At the HSE03 level, a two-dimensional (2D) nanosheet of SSb4Se5 (remark: doubtful: it includes the strain energy of another functional's geometry) shows a mixing enthalpy ΔH_mix with respect to Sb2S3 and Sb2Se3 in the same 2D structure of -3.117 meV per atom.